First-principles data

TiSi3C4 [P3m1], -1.5% uniaxial strain along [11-20]
functional: DFT-LDA
theoretical bandgap: 1.01 eV

ordered Si₀.₅Ge₀.₂₅Sn₀.₂₅ [Cm], -2.4% [100] uniaxial strain
functional: DFT-LDA
theoretical bandgap: 0.00 eV

BiLi₃ [P6₃/mmc]
functional: DFT (PBEsol)
theoretical bandgap: 0.34 eV
experimental value: BiLi3 (Fm-3m): band gap = 0.7 eV (thermal gap)

MgPbSeTe [P3m1]
functional: DFT-LDA
theoretical bandgap: 0.80 eV

Al₃YLa₂O₉ [Cmmm], under biaxial strain of +1.6% in the (001) plane
functional: HSE06@PBE
theoretical bandgap: 4.66 eV

ordered Sn₀.₅Ge₀.₅Se [R3̄m], under biaxial strain of +1.2% in the (0001) plane
functional: DFT (PBE)
theoretical bandgap: 0.00 eV

LiSbO₂ [P4mm]
functional: HSE06@PBE
remark: doubtful: the step to a band edge, which was taken from another method's bands, may not hold here
theoretical bandgap: 1.97 eV

OsGa3 [P42/mnm]
functional: r²SCANh
theoretical bandgap: 1.35 eV